| Crystal | Case | Functional | Remark | Result |
|---|---|---|---|---|
| thermal Ir ALD on Ir(111) using Ir(EtCp)(CO)2 followed by HCHO | doses: 10 Pa for 2 s then 100 Pa for 10 s, with 5 s purges | a mean-field microkinetic model on optB88-vdW//rev-vdW-DF2 (worse than guessing on published processes) | this model missed its lab check; the precursor already loosens a ligand as it lands; the model has no sink for the precursor's carbon, so any that stays limits growth; unlimited, CVD-like growth from an endless supply of gas, with solid C favoured | net Ir growth per cycle (200 °C) 0.50 atoms/nm²; net Ir growth per cycle (300 °C) 7.7 atoms/nm² |
| thermal ALD of IrSi on Si-terminated IrSi(011) (axes b < a < c) from Ir(acac)3, then SiH3Cl | doses: 10 Pa for 2 s then 100 Pa for 10 s, with 5 s purges, acac: acetylacetonate | a mean-field microkinetic model on optB88-vdW//rev-vdW-DF2 (worse than guessing on published processes) | this model missed its lab check; growth from the precursor alone may be false; the model has no sink for the precursor's carbon, so any that stays limits growth; some by-products' volatility is assumed; no growth of IrSi, with solid SiO2 favoured; that may be false, as this functional puts deposition too far uphill; not yet steady | net Ir growth per cycle (100 °C) 0.00 atoms/nm²; net Si growth per cycle (100 °C) 0.00 atoms/nm² |